First-principles data

| compound | symmetry | method | remark | highest phonon wavenumber at q = 0 (without LO–TO splitting) [cm⁻¹] |
|---|---|---|---|---|
| MgHg<sub>4</sub>STe<sub>4</sub> | I-4m2, no. 119 | PET-OMat-S (machine-learned potential) | without LO-TO splitting | 258 |